First-principles data

rubidium tribromide (RbBr3) (I4/mcm, #140) (gap: HSE06, wavelength: 589, thickness: 500) was studied in r2SCAN+rVV10 with independent particles and HSE06's gap, where absorption reaches 1 per μm, where its photon energy at which absorption reaches 1 per μm equals 2.98 eV.
Within r2SCAN+D4 with independent particles and HSE06's gap, where absorption reaches 1 per μm, Au4BrCl3 (Pmm2) (gap: HSE06, wavelength: 589, thickness: 500) (remark: by direct transitions alone, 0.45 eV above the indirect gap) is found to have a photon energy at which absorption reaches 1 per μm of 3.14 eV.
Within r2SCAN with independent particles and G0W0's gap, where absorption reaches 1 per μm, In2Se3 (Cc) (gap: G0W0, wavelength: 589, thickness: 500) is found to have a photon energy at which absorption reaches 1 per μm of 1.92 eV.
Within r2SCAN+rVV10 with independent particles and HSE06's gap, where absorption reaches 1 per μm, Cs2CuAuSe6 (C2, #5) (gap: HSE06, wavelength: 589, thickness: 500) (remark: by direct transitions alone, 0.27 eV above the indirect gap) is found to have a photon energy at which absorption reaches 1 per μm of 1.62 eV.
Within r2SCAN with independent particles and G0W0's gap, where absorption reaches 1 per μm, potassium trichlorogermanate (KGeCl3) (P2_1/m, #11) (gap: G0W0, wavelength: 589, thickness: 500) (remark: by direct transitions alone, 0.02 eV above the indirect gap) is found to have a photon energy at which absorption reaches 1 per μm of 6.03 eV.
Ba5SrO2(CO4)2 (C2, #5) (gap: HSE06, wavelength: 589, thickness: 500) was studied in r2SCAN with independent particles and HSE06's gap, where absorption reaches 1 per μm, where its photon energy at which absorption reaches 1 per μm equals 5.67 eV.
niobium(V) chloride (NbCl5) (P-1, #2) (gap: HSE06, wavelength: 589, thickness: 500) was studied in r2SCAN+rVV10 with independent particles and HSE06's gap, where absorption reaches 1 per μm (remark: by direct transitions alone, 0.14 eV above the indirect gap), where its photon energy at which absorption reaches 1 per μm equals 3.49 eV.
HfTa2O6F2 (Cm) (gap: HSE06, wavelength: 589, thickness: 500) was studied in r2SCAN with independent particles and HSE06's gap, where absorption reaches 1 per μm (remark: by direct transitions alone, 0.69 eV above the indirect gap), where its photon energy at which absorption reaches 1 per μm equals 5.40 eV.
Within r2SCAN with independent particles and HSE06's gap, where absorption reaches 1 per μm, CsScHfO4 (P-1, #2) (gap: HSE06, wavelength: 589, thickness: 500) (remark: by direct transitions alone, 0.28 eV above the indirect gap) is found to have a photon energy at which absorption reaches 1 per μm of 5.72 eV.
MoTeSe (P-6m2) (gap: HSE06, wavelength: 589, thickness: 500) was studied in r2SCAN+rVV10 with independent particles and HSE06's gap, where absorption reaches 1 per μm, where its photon energy at which absorption reaches 1 per μm equals 1.49 eV.
LaAl2(BO3)3 (P321, #150) (gap: HSE06, wavelength: 589, thickness: 500) was studied in r2SCAN with independent particles and HSE06's gap, where absorption reaches 1 per μm (remark: by direct transitions alone, 0.31 eV above the indirect gap), where its photon energy at which absorption reaches 1 per μm equals 7.58 eV.
NaRhO2 (Fd-3m, #227) (gap: G0W0, wavelength: 589, thickness: 500) was studied in r2SCAN with independent particles and G0W0's gap, where absorption reaches 1 per μm, where its photon energy at which absorption reaches 1 per μm equals 3.15 eV.
Within r2SCAN+U with independent particles and r2SCAN+U's gap, where absorption reaches 1 per μm, CsFeO2 (I-42d) (gap: own, wavelength: 589, thickness: 500) (remark: by direct transitions alone, 0.04 eV above the indirect gap) is found to have a photon energy at which absorption reaches 1 per μm of 3.73 eV.
Within r2SCAN with independent particles and HSE06's gap, where absorption reaches 1 per μm, BaLuF5 (P4/nbm) (gap: HSE06, wavelength: 589, thickness: 500) (remark: 0.47 eV above the gap) is found to have a photon energy at which absorption reaches 1 per μm of 9.16 eV.
Within r2SCAN+rVV10 with independent particles and HSE06's gap, where absorption reaches 1 per μm, Sr2MgP2 (P21/c) (gap: HSE06, wavelength: 589, thickness: 500) is found to have a photon energy at which absorption reaches 1 per μm of 2.52 eV.
Within r2SCAN with independent particles and HSE06's gap, where absorption reaches 1 per μm, rhombohedral lanthanum gallium oxide (gap: HSE06, wavelength: 589, thickness: 500) (remark: by direct transitions alone, 0.19 eV above the indirect gap) is found to have a photon energy at which absorption reaches 1 per μm of 5.66 eV.
Within r2SCAN with independent particles and G0W0's gap, where absorption reaches 1 per μm, Ba2TiSi2O8 (P4bm) (gap: G0W0, wavelength: 589, thickness: 500) (remark: by direct transitions alone, 0.07 eV above the indirect gap) is found to have a photon energy at which absorption reaches 1 per μm of 7.13 eV.
Cs2Hg3Te4 (Pbcn, #60) (gap: HSE06, wavelength: 589, thickness: 500) was studied in r2SCAN with independent particles and HSE06's gap, where absorption reaches 1 per μm, where its photon energy at which absorption reaches 1 per μm equals 1.93 eV.